Calculated properties

aqueous [Ag(C2H7NO)2]⁺ ion, distorted T-shaped, singlet, ligand bound by 1 alcohol OH and 2 amine N, protonated at alcohol O and coordinated alcohol O; ligand, in any protonation state: ethanolamine | ωB97M-V/SMD//B3LYP-D4 with no outer waters | Ag IAO atomic charge: 0.64 e | mean intrinsic atomic orbital charge per ethanolamine ligand: 0.18 e | maximum hydrogen IAO charge: 0.409 e